Simulation summary

Within DFT (r2SCAN), Hf₂RhIrAs₂ (#6) is found to have a conduction-band density-of-states effective mass of 0.084 mₑ, a conduction band effective density of states Nc at 300 K of 6.1e+17 cm^-3, an energy separation to the next conduction band of 0.99 eV, a hole mass of 0.40 mₑ, an effective hole mass for density of states calculations of 1.3 mₑ and an effective density of states at the valence band edge at 300 K of 3.9e+19 cm^-3.

ordered BeTe₀.₅Se₀.₅ (#122) was studied in DFT (r2SCAN), where its conduction-band density-of-states effective mass equals 0.85 mₑ, its conduction band effective density of states Nc at 300 K equals 2e+19 cm^-3, its energy separation to the next conduction band equals 0.00 eV, its hole mass equals 0.58 mₑ, its effective hole mass for density of states calculations equals 0.78 mₑ and its effective density of states at the valence band edge at 300 K equals 1.7e+19 cm^-3.

TiMoF6 (C2/m) was studied in r2SCAN+U, where its conduction-band density-of-states effective mass equals 9.0 mₑ, its conduction band effective density of states Nc at 300 K equals 6.7e+20 cm^-3, its splitting between the lowest CB and the next like-spin CB equals 0.00 eV, its hole mass equals 14 mₑ, its effective hole mass for density of states calculations equals 14 mₑ and its effective density of states at the valence band edge at 300 K equals 1.3e+21 cm^-3.

Within DFT (r2SCAN), Ba₂NdRuO₆ (#225) is found to have a conduction-band density-of-states effective mass of 1.5 mₑ, a conduction band effective density of states Nc at 300 K of 4.4e+19 cm^-3, a splitting between the lowest CB and the next like-spin CB of 0.50 eV, a hole mass of 2.7 mₑ, an effective hole mass for density of states calculations of 3.5 mₑ and an effective density of states at the valence band edge at 300 K of 1.6e+20 cm^-3.

Mg4B6O12Se (I-43m) was studied in DFT (r2SCAN), where its conduction-band density-of-states effective mass equals 0.47 mₑ, its conduction band effective density of states Nc at 300 K equals 8.2e+18 cm^-3, its energy separation to the next conduction band equals 2.31 eV, its hole mass equals 3.6 mₑ, its effective hole mass for density of states calculations equals 6.7 mₑ and its effective density of states at the valence band edge at 300 K equals 4.4e+20 cm^-3.

Within DFT (r2SCAN), SrTe3O8 (C2/c) is found to have a conduction-band density-of-states effective mass of 0.68 mₑ, a conduction band effective density of states Nc at 300 K of 1.4e+19 cm^-3, an energy separation to the next conduction band of 0.10 eV, a hole mass of 1.6 mₑ, an effective hole mass for density of states calculations of 4.4 mₑ and an effective density of states at the valence band edge at 300 K of 2.3e+20 cm^-3.

Within r2SCAN+rVV10, K₂BaSnTe₄ (#121) is found to have a conduction-band density-of-states effective mass of 0.39 mₑ, a conduction band effective density of states Nc at 300 K of 6.1e+18 cm^-3, an energy separation to the next conduction band of 1.57 eV, a hole mass of 0.92 mₑ, an effective hole mass for density of states calculations of 1.2 mₑ and an effective density of states at the valence band edge at 300 K of 3.2e+19 cm^-3.

Within r2SCAN+rVV10, C22H28N2O4 (P-1) is found to have a conduction-band density-of-states effective mass of 9.5 mₑ, a conduction band effective density of states Nc at 300 K of 7.3e+20 cm^-3, an energy separation to the next conduction band of 0.01 eV, a hole mass of 7.2 mₑ, an effective hole mass for density of states calculations of 8.7 mₑ and an effective density of states at the valence band edge at 300 K of 6.4e+20 cm^-3.

UHSeS (#160) was studied in r2SCAN+rVV10, where its conduction-band density-of-states effective mass equals 14 mₑ, its conduction band effective density of states Nc at 300 K equals 1.2e+21 cm^-3, its splitting between the lowest CB and the next like-spin CB equals 0.17 eV, its spin splitting between the conduction band edges equals 0.68 eV, its hole mass equals 5.2 mₑ and its effective hole mass for density of states calculations equals 5.3 mₑ.

Within DFT (r2SCAN), paralstonite Ba₀.₅Ca₀.₅CO₃ is found to have a conduction-band density-of-states effective mass of 1.1 mₑ, a conduction band effective density of states Nc at 300 K of 2.8e+19 cm^-3, an energy separation to the next conduction band of 0.76 eV, a hole mass of 3.2 mₑ, an effective hole mass for density of states calculations of 5.6 mₑ and an effective density of states at the valence band edge at 300 K of 3.4e+20 cm^-3.

Mg30CoCrO32 (P4/mmm) was studied in r2SCAN+U, where its conduction-band density-of-states effective mass equals 12 mₑ, its conduction band effective density of states Nc at 300 K equals 1.1e+21 cm^-3, its splitting between the lowest CB and the next like-spin CB equals 0.26 eV, its spin splitting between the conduction band edges equals 0.78 eV, its effective hole mass for density of states calculations equals 15 mₑ and its effective density of states at the valence band edge at 300 K equals 1.4e+21 cm^-3.

Within r2SCAN+rVV10, C₁₆H₁₁CdIN₂O (#2) is found to have a conduction-band density-of-states effective mass of 4.1 mₑ, a conduction band effective density of states Nc at 300 K of 2.1e+20 cm^-3, an energy separation to the next conduction band of 0.05 eV, a hole mass of 5.9 mₑ, an effective hole mass for density of states calculations of 6.4 mₑ and an effective density of states at the valence band edge at 300 K of 4.1e+20 cm^-3.

CuSiF₆ (#2) was studied in DFT (r2SCAN), where its conduction-band density-of-states effective mass equals 17 mₑ, its conduction band effective density of states Nc at 300 K equals 1.7e+21 cm^-3, its spin splitting between the conduction band edges equals 4.43 eV, its hole mass equals 50 mₑ, its effective hole mass for density of states calculations equals 18 mₑ and its effective density of states at the valence band edge at 300 K equals 1.9e+21 cm^-3.

Within r2SCAN+rVV10, TlPb2YBr8 (P2/m) is found to have a conduction-band density-of-states effective mass of 1.8 mₑ, a conduction band effective density of states Nc at 300 K of 6.2e+19 cm^-3, an energy separation to the next conduction band of 0.17 eV, a hole mass of 1.0 mₑ, an effective hole mass for density of states calculations of 2.0 mₑ and an effective density of states at the valence band edge at 300 K of 7.1e+19 cm^-3.

Within DFT (r2SCAN), BaHAsO₄·H₂O (#61) is found to have a conduction-band density-of-states effective mass of 0.50 mₑ, a conduction band effective density of states Nc at 300 K of 8.9e+18 cm^-3, an energy separation to the next conduction band of 0.54 eV, a hole mass of 14 mₑ, an effective hole mass for density of states calculations of 18 mₑ and an effective density of states at the valence band edge at 300 K of 1.9e+21 cm^-3.

Within r2SCAN+rVV10, C₁₀H₇NS (#2) is found to have a conduction-band density-of-states effective mass of 5.5 mₑ, a conduction band effective density of states Nc at 300 K of 3.2e+20 cm^-3, an energy separation to the next conduction band of 0.03 eV, a hole mass of 6.5 mₑ, an effective hole mass for density of states calculations of 7.2 mₑ and an effective density of states at the valence band edge at 300 K of 4.8e+20 cm^-3.

Within r2SCAN+U, MnGeO4 (I41md) is found to have a conduction-band density-of-states effective mass of 3.2 mₑ, a conduction band effective density of states Nc at 300 K of 1.5e+20 cm^-3, a splitting between the lowest CB and the next like-spin CB of 0.17 eV, a hole mass of 1.6 mₑ, an effective hole mass for density of states calculations of 1.5 mₑ and an effective density of states at the valence band edge at 300 K of 4.7e+19 cm^-3.

C₂₂H₁₄O (#2) was studied in r2SCAN+rVV10, where its conduction-band density-of-states effective mass equals 6.1 mₑ, its conduction band effective density of states Nc at 300 K equals 3.8e+20 cm^-3, its energy separation to the next conduction band equals 0.01 eV, its hole mass equals 9.3 mₑ, its effective hole mass for density of states calculations equals 9.4 mₑ and its effective density of states at the valence band edge at 300 K equals 7.3e+20 cm^-3.

KNa₂LaBr₆ (#146) was studied in r2SCAN+rVV10, where its conduction-band density-of-states effective mass equals 45 mₑ, its conduction band effective density of states Nc at 300 K equals 7.7e+21 cm^-3, its energy separation to the next conduction band equals 0.04 eV, its hole mass equals 17 mₑ, its effective hole mass for density of states calculations equals 19 mₑ and its effective density of states at the valence band edge at 300 K equals 2e+21 cm^-3.

Rb3K3SrI8 (R-3m) was studied in r2SCAN+rVV10, where its conduction-band density-of-states effective mass equals 0.35 mₑ, its conduction band effective density of states Nc at 300 K equals 5.2e+18 cm^-3, its energy separation to the next conduction band equals 0.42 eV, its hole mass equals 3.3 mₑ, its effective hole mass for density of states calculations equals 4.7 mₑ and its effective density of states at the valence band edge at 300 K equals 2.5e+20 cm^-3.

Within r2SCAN+U, CoMnIO₆ (#163) is found to have a conduction-band density-of-states effective mass of 0.71 mₑ, a conduction band effective density of states Nc at 300 K of 1.5e+19 cm^-3, a splitting between the lowest CB and the next like-spin CB of 0.52 eV, a hole mass of 15 mₑ, an effective hole mass for density of states calculations of 19 mₑ and an effective density of states at the valence band edge at 300 K of 2.1e+21 cm^-3.

Within r2SCAN+U+rVV10, K₄MnRu₄(CO₃)₈·8H₂O (#2) is found to have a conduction-band density-of-states effective mass of 13 mₑ, a conduction band effective density of states Nc at 300 K of 1.2e+21 cm^-3, a splitting between the lowest CB and the next like-spin CB of 0.07 eV, a spin splitting between the conduction band edges of 1.81 eV, a hole mass of 40 mₑ and an effective hole mass for density of states calculations of 11 mₑ.

Within r2SCAN+rVV10, Rb3K3MgCl8 (R-3m) is found to have a conduction-band density-of-states effective mass of 0.51 mₑ, a conduction band effective density of states Nc at 300 K of 9.1e+18 cm^-3, an energy separation to the next conduction band of 1.61 eV, a hole mass of 6.2 mₑ, an effective hole mass for density of states calculations of 14 mₑ and an effective density of states at the valence band edge at 300 K of 1.3e+21 cm^-3.

Within r2SCAN+rVV10, Li₂Tl₂NpSe₄ (#12) is found to have a conduction-band density-of-states effective mass of 9.3 mₑ, a conduction band effective density of states Nc at 300 K of 7.1e+20 cm^-3, a splitting between the lowest CB and the next like-spin CB of 0.01 eV, a hole mass of 0.94 mₑ, an effective hole mass for density of states calculations of 0.86 mₑ and an effective density of states at the valence band edge at 300 K of 2e+19 cm^-3.

RbKMnBr₄ (#11) was studied in r2SCAN+U+rVV10, where its conduction-band density-of-states effective mass equals 0.43 mₑ, its conduction band effective density of states Nc at 300 K equals 7.1e+18 cm^-3, its splitting between the lowest CB and the next like-spin CB equals 0.26 eV, its hole mass equals 3.4 mₑ, its effective hole mass for density of states calculations equals 5.3 mₑ and its effective density of states at the valence band edge at 300 K equals 3.1e+20 cm^-3.

Within r2SCAN+rVV10, Rb₃Pr₂YSe₆ (#12) is found to have a conduction-band density-of-states effective mass of 1.3 mₑ, a conduction band effective density of states Nc at 300 K of 3.9e+19 cm^-3, an energy separation to the next conduction band of 0.29 eV, a hole mass of 0.79 mₑ, an effective hole mass for density of states calculations of 1.5 mₑ and an effective density of states at the valence band edge at 300 K of 4.4e+19 cm^-3.

Within DFT (r2SCAN), NbN (#109) is found to have a conduction-band density-of-states effective mass of 1.7 mₑ, a conduction band effective density of states Nc at 300 K of 5.7e+19 cm^-3, an energy separation to the next conduction band of 0.79 eV, a hole mass of 0.92 mₑ, an effective hole mass for density of states calculations of 2.6 mₑ and an effective density of states at the valence band edge at 300 K of 1.1e+20 cm^-3.

Within DFT (r2SCAN), Cu₂NpSb₂O₄Se₂ (#12) is found to have a conduction-band density-of-states effective mass of 3.8 mₑ, a conduction band effective density of states Nc at 300 K of 1.9e+20 cm^-3, a splitting between the lowest CB and the next like-spin CB of 0.01 eV, a spin splitting between the conduction band edges of 0.68 eV, a hole mass of 1.6 mₑ and an effective hole mass for density of states calculations of 3.1 mₑ.

Within DFT (r2SCAN), ZnHfN₂ (#156) is found to have a conduction-band density-of-states effective mass of 7.4 mₑ, a conduction band effective density of states Nc at 300 K of 5.1e+20 cm^-3, an energy separation to the next conduction band of 1.73 eV, a hole mass of 0.58 mₑ, an effective hole mass for density of states calculations of 1.2 mₑ and an effective density of states at the valence band edge at 300 K of 3.2e+19 cm^-3.

YFeGe₂O₇ (#12) was studied in r2SCAN+U, where its conduction-band density-of-states effective mass equals 28 mₑ, its conduction band effective density of states Nc at 300 K equals 3.7e+21 cm^-3, its splitting between the lowest CB and the next like-spin CB equals 0.00 eV, its hole mass equals 12 mₑ, its effective hole mass for density of states calculations equals 10 mₑ and its effective density of states at the valence band edge at 300 K equals 7.9e+20 cm^-3.

Tl₂ReOCl₅ (#107) was studied in r2SCAN+rVV10, where its conduction-band density-of-states effective mass equals 3.9 mₑ, its conduction band effective density of states Nc at 300 K equals 1.9e+20 cm^-3, its energy separation to the next conduction band equals 0.00 eV, its hole mass equals 2.9 mₑ, its effective hole mass for density of states calculations equals 11 mₑ and its effective density of states at the valence band edge at 300 K equals 9.1e+20 cm^-3.

Ca₂TeI₂ (#166) was studied in r2SCAN+rVV10, where its conduction-band density-of-states effective mass equals 3.3 mₑ, its conduction band effective density of states Nc at 300 K equals 1.5e+20 cm^-3, its energy separation to the next conduction band equals 1.16 eV, its hole mass equals 1.0 mₑ, its effective hole mass for density of states calculations equals 2.2 mₑ and its effective density of states at the valence band edge at 300 K equals 8.4e+19 cm^-3.